ωB97M-V without VV10//ωB97X-D3(BJ) predicts that gaseous BMe2(SiCl3) (name: dimethyl(trichlorosilyl)borane) has a total dipole moment of 2.70 D.
B2GP-PLYP-D3(BJ)//ωB97X-D3(BJ) gives the gas-phase ion-pair formation e⁻ + Zr(OMe) → Zr⁺ + OCH3⁻ + e⁻ (remark: not checked against measurements; spin-contaminated; an atom's spin-orbit lowering may be too small) a 0 K thermochemical threshold energy of 9.85 eV.
r²SCAN predicts that the fcc Cu(111) / 2 atomic planes of bcc W(110) / fcc Cu(111) junction (listed from the bottom up, matched at 9:7:9 surface cells, strained by up to 1.7%, each crystal's close-packed rows turned from the last one's by 7° then 7°, the two leads aligned) (remark: this method missed its lab check; an idealized interface) has a work of adhesion between the tungsten and the upper copper of 3.74 J m⁻².
r2SCAN+rVV10 predicts that an N atom (bonded to 2 H and N) of intact adsorbed N2H4 on bare (0001) surface of α-Al2O3 (adsorbate coverage of 0.73 per nm²) has a N-H bond distance of 1.02 Å, a r(N-N) of 1.48 Å and a vertical distance above the highest heavy atom of the adsorbate-free surface of 2.6 Å.
PBEsol on HSE06 geometries gives a vacancy on the O sublattice complexed with an Al dopant on a Hf site (V(O)–Al(Hf)) in monoclinic hafnium dioxide (charge +2, spin 1/2, on the O site with 3 Hf at a mean 2.08 Å, about C1 symmetry, nucleus: Hf with 7 O at 2.03 to 2.25 Å, 4.69 Å from the atom with the most spin) an atomic spin population (Voronoi partitioning) of 0.003 electrons.
HSE gives oxygen vacancy near the a-Al2O3/a-InGa3Zn2O8 interface (interface 1, depth 1.1 Å into a-InGa3Zn2O8, CN(Ga) = 2, CN(In) = 1) (remark: one site in one model; one charge is only metastable; the glass itself may hold the carrier; a lower structure may be missing; this method missed its lab check; includes rebonding) a configuration coordinate displacement ΔQ for the +2/0 transition of 17.1 amu^½ Å.
ωB97M-V without VV10//ωB97X-D3(BJ) predicts that gaseous ScCl3(OH2) (name: aquatrichloroscandium) has a total dipole moment of 5.22 D.
B2GP-PLYP-D3(BJ)//ωB97X-D3(BJ) predicts that the formation of the RhClBr⁺/Cl⁻ ion pair in electron collisions with free RhCl2Br molecules (remark: not checked against measurements; a ground state's spin is unsure; spin-contaminated) has a 0 K thermochemical threshold energy of 8.63 eV.